With DD-PBE0 on HSE06 geometries, we obtain for the Fe_Ga–In_Ga complex in GaN (gallium(III) nitride) (charge 0, spin 5/2, about Cs symmetry, nucleus: N with 2 Ga at 1.93 Å, 1 Fe at 1.95 Å and 1 In at 2.10 Å, 1.95 Å from the atom with the most spin) a ¹⁴N Fermi contact hyperfine constant of 5.71 MHz, a nitrogen-14 anisotropic hyperfine parameter (A∥ − a)/2 of 0.91 MHz, a ¹⁴N nuclear quadrupole coupling constant of -0.65 MHz and a ∫(ρ↑ − ρ↓) dV over the atom's Voronoi cell of 0.186 electrons.
With RPBE, we obtain for one Ni adatom on the Rh(111) surface biaxially compressed by 3% (remark: not checked against measurements; functionals disagree on its spin) a hopping barrier along the easiest diffusion direction of 0.142 eV.